Computed values

Task: estimate the r2SCAN result for Co replacing Pd in WPd12 (#204) (1 out of 24).
Answer: lattice constant a 7.370 Å, mean distance from the doped site to its 11 nearest neighbours 2.721 Å and change in volume per atom -0.577 %

Task: estimate the PET-OMat-S (machine-learned potential) result for Fe3Pt2Pd (P4/mmm).
Answer: formation energy -0.17 eV/atom